Calculated properties

According to r2SCAN+SOC, NaRb2Cs3Br6 [No. 12] has a spin-orbit-induced spin splitting in the valence band of 0.00 meV, a coefficient α of the SOC-induced valence-band spin splitting of 0.00 eV Å, a magnitude of the conduction-band spin splitting of 0.00 meV and a linear spin-splitting coefficient of the conduction band of 0.00 eV Å.
According to r2SCAN+SOC, Li3PtRh3O8 [R-3m] has a spin-orbit-induced spin splitting in the valence band of 0.00 meV, a coefficient α of the SOC-induced valence-band spin splitting of 0.00 eV Å, a magnitude of the conduction-band spin splitting of 0.00 meV and a linear spin-splitting coefficient of the conduction band of 0.00 eV Å.
According to r2SCAN+SOC, SrZn2P2 [I4/mmm] has a spin-orbit-induced spin splitting in the valence band of 0.00 meV, a coefficient α of the SOC-induced valence-band spin splitting of 0.00 eV Å, a magnitude of the conduction-band spin splitting of 0.00 meV and a linear spin-splitting coefficient of the conduction band of 0.00 eV Å.
At the r2SCAN+SOC level, AuRb5H4 [No. 12] shows a spin-orbit-induced spin splitting in the valence band of 0.00 meV, a coefficient α of the SOC-induced valence-band spin splitting of 0.00 eV Å, a magnitude of the conduction-band spin splitting of 0.00 meV and a linear spin-splitting coefficient of the conduction band of 0.00 eV Å.
According to r2SCAN+SOC, CuSrSbTe3 [No. 11] has a spin-orbit-induced spin splitting in the valence band of 0.00 meV, a coefficient α of the SOC-induced valence-band spin splitting of 0.00 eV Å, a magnitude of the conduction-band spin splitting of 0.00 meV and a linear spin-splitting coefficient of the conduction band of 0.00 eV Å.
At the r2SCAN+SOC level, C17H14FeO3 [No. 2] shows a spin-orbit-induced spin splitting in the valence band of 0.00 meV, a coefficient α of the SOC-induced valence-band spin splitting of 0.00 eV Å, a magnitude of the conduction-band spin splitting of 0.00 meV and a linear spin-splitting coefficient of the conduction band of 0.00 eV Å.
According to r2SCAN+SOC, antimony pentoxide [No. 65] has a spin-orbit-induced spin splitting in the valence band of 0.00 meV, a coefficient α of the SOC-induced valence-band spin splitting of 0.00 eV Å, a magnitude of the conduction-band spin splitting of 0.00 meV and a linear spin-splitting coefficient of the conduction band of 0.00 eV Å.
At the r2SCAN+SOC level, Sc2CuKS4 [No. 63] shows a spin-orbit-induced spin splitting in the valence band of 0.00 meV, a coefficient α of the SOC-induced valence-band spin splitting of 0.00 eV Å, a magnitude of the conduction-band spin splitting of 0.00 meV and a linear spin-splitting coefficient of the conduction band of 0.00 eV Å.
According to r2SCAN+SOC, GaCl4 [C2/m] has a spin-orbit-induced spin splitting in the valence band of 0.00 meV, a coefficient α of the SOC-induced valence-band spin splitting of 0.00 eV Å, a magnitude of the conduction-band spin splitting of 0.00 meV and a linear spin-splitting coefficient of the conduction band of 0.00 eV Å.
According to r2SCAN+SOC, WTiNa2O6 [No. 99] has a spin-orbit-induced spin splitting in the valence band of 0.00 meV and a magnitude of the conduction-band spin splitting of 0.00 meV.
At the r2SCAN+SOC level, CdCaO2 [No. 123] shows a spin-orbit-induced spin splitting in the valence band of 0.00 meV, a coefficient α of the SOC-induced valence-band spin splitting of 0.00 eV Å, a magnitude of the conduction-band spin splitting of 0.00 meV and a linear spin-splitting coefficient of the conduction band of 0.00 eV Å.
According to r2SCAN+SOC, Cs8ZrMo6O24 [C2/m] has a spin-orbit-induced spin splitting in the valence band of 0.00 meV, a coefficient α of the SOC-induced valence-band spin splitting of 0.00 eV Å, a magnitude of the conduction-band spin splitting of 0.00 meV and a linear spin-splitting coefficient of the conduction band of 0.00 eV Å.
According to r2SCAN+SOC, Li2Nb4O11 [C2/m] has a spin-orbit-induced spin splitting in the valence band of 0.00 meV, a coefficient α of the SOC-induced valence-band spin splitting of 0.00 eV Å, a magnitude of the conduction-band spin splitting of 0.00 meV and a linear spin-splitting coefficient of the conduction band of 0.00 eV Å.
At the r2SCAN+SOC level, VNa3O2S2 [No. 61] shows a spin-orbit-induced spin splitting in the valence band of 0.00 meV, a coefficient α of the SOC-induced valence-band spin splitting of 0.00 eV Å, a magnitude of the conduction-band spin splitting of 0.00 meV and a linear spin-splitting coefficient of the conduction band of 0.00 eV Å.
At the r2SCAN+SOC level, Ag2BaS2 [No. 164] shows a spin-orbit-induced spin splitting in the valence band of 0.00 meV, a coefficient α of the SOC-induced valence-band spin splitting of 0.00 eV Å, a magnitude of the conduction-band spin splitting of 0.00 meV and a linear spin-splitting coefficient of the conduction band of 0.00 eV Å.
At the r2SCAN+SOC level, Bi2Pb2RbCs [No. 44] shows a spin-orbit-induced spin splitting in the valence band of 210 meV, a coefficient α of the SOC-induced valence-band spin splitting of 1.1 eV Å and a magnitude of the conduction-band spin splitting of 130 meV.